GeSiO4 (Cmmm), +2% uniaxial strain along [001], other dimensions held
functional: GW (G₀W₀@PBE)
calculated band gap: 4.9 eV

LiNi6P4 (P-6m2, hexagonal)
functional: r2SCAN
formation energy: -0.6 eV/atom

ordered Mg0.5Cd0.5Te (P4/mmm, tetragonal), -1.5% uniaxial strain along [001], other dimensions held
functional: r2SCAN
density of states within about 0.2 eV of the Fermi level: 0.161 states/eV per atom
mean Fermi velocity: 4.138 10⁵ m/s
energy relative to the unstrained cell: 1.969 meV/atom
uniaxial stress, positive in tension: -1.518 GPa

HfMoO5 (Amm2)
functional: PBEsol
remark: doubtful
density of states within about 0.2 eV of the Fermi level: 0.170 states/eV per atom

Mn2Ir5CuSi2 (Pbam, orthorhombic)
functional: PBE
formation energy: -0.2 eV/atom

Ta2WCN2 (Amm2, orthorhombic), +3% uniaxial strain along [010]
functional: PET-OMAD-S (machine-learned potential)
volume: 11 Å³/atom

Ge3C (P3m1), -1.6% biaxial strain in the (0001) plane
functional: LDA
density of states within about 0.2 eV of the Fermi level: 0.227 states/eV per atom

MnFeGe2 (P2_1, monoclinic), +1.6% uniaxial strain along [100]
functional: PBE
density of states within about 0.2 eV of the Fermi level: 0.708 states/eV per atom
spin polarisation near the Fermi level: -61.29 %
largest spin moment on one atom: 2.007 μB
energy relative to the unstrained cell: 2.074 meV/atom
uniaxial stress, positive in tension: 3.083 GPa